Simulation summary

Task: estimate the PBEsol result for Mn4SnSb3 (manganese tin antimonide) in P-6m2.
Answer: electronic DOS in a window of about ±0.4 eV centered on the Fermi energy 0.774 states/eV per atom, spin polarization around the Fermi energy -30.93 % and largest local magnetic moment (spin contribution) 2.947 μB